At the HSE06 (partly with r2SCAN force constants) + T-matrix and Boltzmann transport level, Y replacing Ga (YGa) in GaAs (charge q = 0, n_def = 1×10²⁰ cm⁻³) (remark: the same calculation in r2SCAN missed its lab check; from a small supercell, whose images affect the defect strongly) shows a lattice thermal conductivity reduction at room temperature of 50 % and a Δ(1/κ) at room temperature of 22 m K/kW.
According to RPBE on rescaled rev-vdW-DF2 geometries, W in place of one Si atom 2.6 Å below the Si-terminated MnP-type RhSi(011) surface (axes b < a < c) (remark: the same calculation in rev-vdW-DF2 missed its lab check on pure metals; a whole plane shifted sideways, so it may depend on the slab's size) has a reaction energy ΔE for host + W(s) → W-substituted host + Si(s) of 2.73 eV.
According to RPBE ΔSCF on r2SCAN+rVV10 geometries, a C atom (bonded to 3 H and N, and to Ru of the surface; one of 2 alike) of intact adsorbed Sn(NMe2)4 on RuAl(110) (clean surface) (θ = 1.00 nm⁻²) (remark: its lab check passed, but had no case like this; partly dissociated, with a bond stretched by over 18%; at best metastable, as a reacted form is lower) has a C 1s binding energy (referenced to the Fermi level, calibrated to one measured line) of 285.21 eV.
At the scalar-relativistic r2SCAN level, a pair of neutral H and Cd atoms in vacuum (lowest electronic state found, unrestricted calculation) shows an expectation value of S² at a separation of 0.25 Å of 0.76, an expectation value of S² at a separation of 0.3 Å of 0.76, an expectation value of S² at a separation of 0.35 Å of 0.76, an expectation value of S² at a separation of 0.4 Å of 0.76, an expectation value of S² at a separation of 0.45 Å of 0.76 and an expectation value of S² at a separation of 0.5 Å of 0.76.